[MS1] LiInP2O7 in P21, Na substituting for Li, 1 in 6 (remark: doubtful: it includes the strain energy of another functional's geometry): substitutional energy = 0.33 eV
[HSE06 hybrid DFT] PdGeS3 in C2/m, #12, Si on the Ge site, 1 in every 6 substituted (remark: doubtful: it includes the strain energy of another functional's geometry): substitutional energy = -0.98 eV
[r2SCAN meta-GGA] rock-salt SnTe in Fm-3m, Bi substituting for Te, 1 in 16 (remark: doubtful): substitutional energy = 1.11 eV
[optB86b-vdW] L12 TiPt3 in Pm-3m, Ir substituting for Ti, 1 in 8 (remark: doubtful: it includes the strain energy of another functional's geometry): substitutional energy = 4.15 eV
[MACE-MPA-0 (machine-learned potential)] TmIr2 in Fd-3m, Ca substituting for Tm, 1 in 8: substitutional energy = 1.02 eV
[HSE06 hybrid DFT] ordered Mg0.5Cd0.5Te in R3m, #160, Ga on the Mg site (site 1 of 2), 1 in every 8 substituted (remark: doubtful: it includes the strain energy of another functional's geometry): substitutional energy = 2.15 eV
[HSE06 hybrid DFT] RbBeI3 in C2/m, #12, Te on the I site (3-fold site), 1 in every 18 substituted: substitutional energy = 1.67 eV
[MACE-MPA-0 (machine-learned potential)] Ta4WSe10, Nb on the Ta site (site 4 of 4) in a sheet, 1 in every 8 substituted: substitutional energy = -0.23 eV